formula & system & functional & remark & result \\
\hline
Rh(acac)3 adsorbed on Si-terminated MnP-type RhSi(011) (axes b < a < c) precovered with 2.5 N(CH3)2 per nm² & 1.58 nm² cell, acac: acetylacetonate & RPBE//rev-vdW-DF2 & the same calculation in rev-vdW-DF2 missed its lab check on clean surfaces & surface binding energy of the adsorbate, E$_{b}$ (negative if bound) 0.71 eV \\
MoO$_{2}$Cl$_{2}$-adsorbed hydroxylated m-HfO$_{2}$ (001) surface, 7.6 bridging OH groups/nm² & coverage 0.95 × 10¹⁴ cm⁻², molecular state & r²SCAN+rVV10 & not checked against measurements & adsorption energy, negative when adsorption is favourable -2.10 eV \\
PH$_{3}$ adsorbed on Si(111) with monolayer CH$_{3}$ termination of the top Si atoms & coverage 0.87 × 10¹⁴ cm⁻², molecular state & ωB97M-V//r²SCAN+rVV10 & not checked against measurements & adsorption energy, negative when adsorption is favourable -0.16 eV \\
SiClF3 adsorbed on Si-terminated C54-TiSi2(111) & - & r²SCAN+rVV10//rev-vdW-DF2 & the same calculation in rev-vdW-DF2 missed its lab check & surface binding energy of the adsorbate, E$_{b}$ (negative if bound) -0.28 eV; formation energy w.r.t. HF(g) + SiH$_{4}$(g) + HCl(g) + H$_{2}$(g) -5.25 eV \\
BF$_{3}$ adsorbate on a fluorinated α-Al$_{2}$O$_{3}$(0001) slab, 15.3 bridging F atoms/nm² & coverage 0.73 × 10¹⁴ cm⁻², molecular state & rev-vdW-DF2//r²SCAN+rVV10 & not checked against measurements & adsorption energy, negative when adsorption is favourable -0.17 eV \\
HF on OH-terminated hexagonal La$_{2}$O$_{3}$(0001) with 10.0 OH per square nanometre & coverage 0.83 × 10¹⁴ cm⁻², molecular state & ωB97M-V//r²SCAN+rVV10 & not checked against measurements; one of several forms of this termination; the surface is metastable, as it has a lower form; at best metastable, as a reacted form is lower in r2SCAN+rVV10 & adsorption energy, negative when adsorption is favourable -0.96 eV \\
SiMe3(NMe2) adsorbed on 4H-SiC(0001), with one OH on each top Si atom & coverage 1.02 × 10¹⁴ cm⁻², molecular state & ωB97M-V//r²SCAN+rVV10 & not checked against measurements; an idealized termination & adsorption energy, negative when adsorption is favourable -0.69 eV \\
CH$_{2}$CCH$_{2}$/δ-Ni$_{2}$Si(100) (Ni-terminated, axes b < a < c) & - & r²SCAN+rVV10//rev-vdW-DF2 & the same calculation in rev-vdW-DF2 missed its lab check & surface binding energy of the adsorbate, E$_{b}$ (negative if bound) -1.97 eV; E$_{f}$ (vs. CH$_{4}$(g), H$_{2}$(g)) 3.23 eV \\